Compound, Case, Method, Remark, "Product-complex free energy at 25 °C, referenced to the free reactants [kJ mol⁻¹]"
Si-Si bond cleavage in Si(OH)₃-SiH₃ (a cluster model of silicon) by F⁻ in aqueous solution, "3 further explicit waters, etchant at 1 mol/L, associative path", ωB97M-V/C-PCM//B3LYP-D4, this method missed its lab check, -88.4
oxidation by H₂O₂(aq) combined with H₃O⁺ of the indium-phosphorus bond in the In(OH)₂(H₂O)-PH₂ cluster used to model InP, "3 further explicit waters, etchant at 1 mol/L, its parts already together, multistep oxidation", ωB97M-V/SMD//B3LYP-D4, this method missed its lab check; includes the metal's uptake of water; the metal may hold too few waters, -367.2
aqueous-phase reaction of OH⁻ with GeH(GeH₃)(OH)-GeH₃ (Ge cluster model) that breaks the Ge-Ge bond, "3 further explicit waters, etchant at 1 mol/L, associative path", LC-ωPBE-D3(BJ)/SMD//B3LYP-D4, this method missed its lab check, 18.6
aqueous cleavage of the Si-Si bond of SiH3-SiH3 (a cluster model of silicon) by F⁻, "3 further explicit waters, etchant at 1 mol/L, associative path", DLPNO-CCSD(T)/CBS//B3LYP-D4 plus ωB97M-V/SMD solvation, this method missed its lab check, -33.3
the aqueous cleavage of the Si-C bond of SiF3-CH3 (a cluster model of a low-k organosilicate) by NH2O⁻, "3 further explicit waters, etchant at 1 mol/L, associative path", ωB97M-V/SMD//B3LYP-D4, this method missed its lab check, -146.5
the aqueous cleavage of the Si-O bond of Si(OH)F2-OH by HF with H3O⁺, "3 further explicit waters, etchant at 1 mol/L, its parts already together, associative path", r2SCAN-D4/SMD//B3LYP-D4, this method missed its lab check, 17.4
"the aqueous cleavage of the Si-H bond of Si-H at a corner of a ten-atom cage cut from silicon and capped with H, as on a (111) face (a cluster model of silicon) by F⁻", "3 further explicit waters, etchant at 1 mol/L, associative path", ωB97M-V/SMD//B3LYP-D4, this method missed its lab check, -2.3
the aqueous cleavage of the Si-Si bond of SiH2(OH)-SiH2PH2 (a cluster model of phosphorus-doped silicon) by F⁻, "3 further explicit waters, etchant at 1 mol/L, associative path", PBE0-D3(BJ)/SMD//B3LYP-D4, this method missed its lab check, -43.7
HF-induced splitting of Si(OH)₂F-OSi(OH)₃ (SiO₂ model cluster) at its Si–O bond under aqueous conditions, "3 further explicit waters, etchant at 1 mol/L, associative path", ωB97M-V/SMD//B3LYP-D4, this method missed its lab check, 14.7
"attack by H₂O₂, with retention of its O–O bond, that ruptures the Sn–O bond of a Sn(OH)₃-OSn(OH)₃ cluster representing SnO₂ in aqueous medium", "3 further explicit waters, etchant at 1 mol/L, a path on which the metal first binds the new group", LC-ωPBE-D3(BJ)/SMD//B3LYP-D4, "this method missed its lab check; includes the metal's uptake of water; the metal may hold too few waters; forms with a further bridge, which can be much lower, were left out", -25.5
wet-etch step in which aqueous OH⁻ cleaves SiH₃-H at the Si-H bond, "3 further explicit waters, etchant at 1 mol/L, associative path", LC-ωPBE-D3(BJ)/SMD//B3LYP-D4, this method missed its lab check, -63.1
H₃PO₄-induced splitting of Y(OH)F(H₂O)-OY(OH)₂(H₂O) (Y₂O₃ model cluster) at its Y–O bond under aqueous conditions, "3 further explicit waters, etchant at 1 mol/L, a path on which the metal first binds the new group", LC-ωPBE-D3(BJ)/SMD//B3LYP-D4, "this method missed its lab check; includes the metal's uptake of water; the metal may hold too few waters; forms with a further bridge, which can be much lower, were left out", -141.8
aqueous reaction in which water splits the Si-O bond of SiF₃-OPO(OH)₂ (a molecular model of phosphosilicate glass), "3 further explicit waters, in pure water, associative path", ωB97M-V/C-PCM//B3LYP-D4, this method missed its lab check, -31.6
HF₂⁻-induced splitting of SiH(OH)₂-GeH₃ (SiGe model cluster) at its Si–Ge bond under aqueous conditions, "3 further explicit waters, etchant at 1 mol/L, associative path", r2SCAN-D4/SMD//B3LYP-D4, this method missed its lab check, -98.0
H₃PO₄-induced splitting of Si(NH₂)₃-NHBH₂ (SiBN model cluster) at its Si–N bond under aqueous conditions, "3 further explicit waters, etchant at 1 mol/L, associative path", PBE0-D3(BJ)/SMD//B3LYP-D4, this method missed its lab check, -56.1
the aqueous cleavage of the Sn-O bond of Sn(CH3)(OH)2-OSn(OH)2CH3 (a cluster model of a tin-oxo resist) by NH3, "3 further explicit waters, etchant at 1 mol/L, a path on which the metal first binds the new group", LC-ωPBE-D3(BJ)/SMD//B3LYP-D4, "this method missed its lab check; includes the metal's uptake of water; the metal may hold too few waters; forms with a further bridge, which can be much lower, were left out", -9.0